| Compound | System | Method | Remark | Energy of the crystal that it was cut from relative to the bulk monoclinic (P21/c) phase [meV per cation] |
|---|---|---|---|---|
| a free-standing (101) film of 8 cation layers cut from polar orthorhombic (Pmn21) HfO2 | indexed on a 3.4 × 5.1 × 3.8 Å cell, bare, faces named by its polarization as cut | HSE06 on r²SCAN+rVV10 geometries | not checked against measurements | 135.6 |
| a free-standing (011) film of 8 cation layers cut from polar orthorhombic (Pca21) ZrO2 | polar axis c, 1×2 cell, with 1 × (F⁻ added on the positive face and O replaced by F on the negative face) per 76 Å² cell | PBEsol on r²SCAN+rVV10 geometries | not checked against measurements | 52.3 |
| a free-standing (001) film of 2 cation layers cut from tetragonal (P42/nmc) Hf0.5Zr0.5O2 | indexed on a 3.6 × 3.6 × 5.2 Å cell, Hf and Zr in alternate planes, in-plane lattice relaxed, with areas as cut, bare, held to its symmetry | r²SCAN+rVV10 | not checked against measurements | 94.5 |